First-principles data

the (110) cubic RuMo surface in Pm-3m (t<sub>film</sub> = 6.6 Å) was studied in r2SCAN+D3(BJ)-ATM, where its average DOS within approximately ±0.2 eV of the Fermi level equals 1.075 states/eV per atom, its spin polarisation near the Fermi level equals 23.77 % and its largest on-site spin moment equals 0.739 Bohr magnetons.
Within GGA-PBE, the (010) surface of Ga3PAsSb in Cm (6.2 Å film) is found to have a computed E<sub>g</sub>^dir of 0.731 eV.